DFT results

Sc5As4Te [Immm], interstitial O
functional: DFT (LDA)
E_b of one added O atom: 2.44 eV
ΔV on adding one O atom: 10.9 Å3
M_tot(host cell + one O atom) − M_tot(host cell): 0.00 Bohr magnetons

Ag2MgSnTe4 [I-42m], (101) surface
functional: DFT-r2SCAN
surface energy: 0.30 J/m2

ScNiB₂ [Pnma, orthorhombic], face: (1 0 0)
functional: DFT-r2SCAN
minimum surface energy among terminations of the (100) plane: 2.28 J/m2

MnP-type MoAs
functional: DFT-PBEsol
area-weighted mean surface energy from the Wulff construction: 1.47 J/m2
proportion of the equilibrium particle surface occupied by the dominant facet type: 50 %
degree of flatness of the equilibrium particle shape: 1.08
elongation of the crystal's equilibrium form: 1.03
Wadell sphericity of the Wulff polyhedron: 0.90
formation energy E_f of 5 nm NPs: -0.093 eV per atom

Er₂MgSe₄ [Fd-3m, cubic]
functional: r²SCAN+rVV10
heat of formation: -1.97 eV per atom

NbVO₅ [Pnma, orthorhombic], neutral O-site vacancy (v_O), under oxygen-rich conditions
functional: DFT-r2SCAN
formation energy: 3.67 eV

BaPt₃Cu₂ [P6/mmm, hexagonal]
functional: DFT (LDA)
modulus of rigidity (G): 69 GPa
Young's modulus: 181 GPa

MgPtBi (100) surface [F-43m, cubic]
functional: DFT-r2SCAN
surface energy: 0.97 J/m2